{"formula": "loss of one Cl atom from adsorbed SiClF3 to the surface, forming SiF3* and Cl*, on Si-terminated MoSi2(112) in the tetragonal phase", "xc": "harmonic transition-state theory on rev-vdW-DF2", "remark": "this method missed its lab check on barriers", "log₁₀ of the forward rate constant k_f (s⁻¹) at 200 °C": 6.0, "log₁₀ of the forward rate constant k_f (s⁻¹) at 300 °C": 7.0, "log₁₀ of the forward rate constant k_f (s⁻¹) at 400 °C": 7.7, "300 °C reverse rate constant per site at unit coverages, log10(k/s⁻¹)": -3.3, "common logarithm of the reaction probability per molecule striking the surface from the gas at 300 °C": -6.5}